| crystal | symmetry | system | measured | functional | remark | result |
|---|---|---|---|---|---|---|
| NiCo2VSi2 | P2_1/m, no. 11 | [001] axis strained uniaxially by +0.5% | - | GGA-PBEsol | - | longest distance from Co to its first shell of neighbours 2.758 Å; mean transverse strain -0.191 % |
| PtS2 | P-3m1, no. 164 | - | a = 3.54, c = 5.02 Å (CdI2 type (C6)), density = 7.83 g/cm³ | PBE+D3(BJ) | - | lattice constant a 3.584 Å; lattice constant c 4.644 Å; density 8.329 g/cm³; mean distance to the nearest neighbour 2.396 Å |
| alpha-LiAlO2 | R-3m | +2% biaxial strain in the (0001) plane, other dimensions held | - | SevenNet-0 (machine-learned potential) | - | energy relative to the unstrained cell 8.496 meV/atom; mean in-plane stress, positive in tension 7.816 GPa |
| InScY2N4 | I-4m2, no. 119 | +4.5% biaxial strain parallel to (001) | - | GGA-PBE | without LO-TO splitting | highest zone-center phonon 521 cm-1 |
| Pb2HfTiO6 | P4mm | +0.8% biaxial strain in the (110) plane | - | GGA-PBEsol | doubtful | electron effective mass 0.95 m_e |
| Be3HgS2Se2 | Pmm2, no. 25 | -2% biaxial strain parallel to (010) | - | GGA-PBEsol | - | theoretical band gap 1.39 eV |
| Al4Au3Ag3La2 | Amm2, no. 38 | at the lattice parameters of La2Ag3Cu3Al4 | - | vdW-DF-C09 | - | density of states within about 0.4 eV of the Fermi level 0.412 states/eV per atom |
| SnSi2Ge3 | Cc, no. 9 | - | - | PET-MAD-S 1.6 (machine-learned potential) | - | bulk modulus 68 GPa |
| SrBrI | - | free-standing 2D crystal | - | GLLB-SC | - | theoretical band gap 7.67 eV |
| GaYN2 | Cm, no. 8 | - | - | MACE-MPA-0 (machine-learned potential) | - | lowest optical phonon at the zone centre (negative if imaginary) 59.67 cm⁻¹ |
| In3Ag3Mg2 | P-6m2, no. 187 | -1.2% biaxial strain parallel to (0001) | - | GGA-PBE | - | lattice constant a 6.278 Å; lattice constant c 4.823 Å; density 7.229 g/cm³; mean distance to the nearest neighbour 3.003 Å; shortest distance from Mg to its first shell of neighbours 2.977 Å; longest distance from Mg to its first shell of neighbours 3.140 Å |
| TiHfSe4 | P2_1/m, no. 11 | - | - | HSEsol | doubtful: the step to a band edge, which was taken from another method's bands, may not hold here | theoretical smallest direct gap 0.833 eV |
| PbGeBr4 | C2/m | - | - | GGA-PBE | doubtful | electron effective mass 0.38 m_e |
| HgS | P3_121, no. 152 | - | - | GGA-PBEsol | doubtful | density of states within about 0.4 eV of the Fermi level 0.309 states/eV per atom |
| Ge2SSe | Pmn2_1, no. 31 | under biaxial strain of -1.5% in the (010) plane, other dimensions fixed | - | GLLB-SC | - | hole mass (harmonic mean over directions) 0.271 m_e |
| CsCl-type AgLu | - | - | - | MACE-MPA-0 (machine-learned potential) | - | longitudinal speed of sound in a polycrystal 3.493 km/s; transverse speed of sound in a polycrystal 1.915 km/s; elastic Debye temperature 224.4 K |